First-principles data

Crystal, Space group, Theory, Reuss-averaged bulk modulus at 300 K (PBEsol) [GPa]
tetragonal LaOF, P4/nmm, "PBEsol, Reuss's bound at 300 K", 109
LaCu3Mn4O12, Im-3, "PBEsol, Reuss's bound at 300 K", 191.5
NaTlSe2, I4/mcm, "PBEsol, Reuss's bound at 300 K", 22.4
AgGaSiS4, I-4, "PBEsol, Reuss's bound at 300 K", 41
Li4Mg3HgAs4, P-43m, "PBEsol, Reuss's bound at 300 K", 46
LaPtCu, P63/mmc, "PBEsol, Reuss's bound at 300 K", 88.9
NaScO2 (sodium scandium oxide), Fd-3m, "PBEsol, Reuss's bound at 300 K", 114.7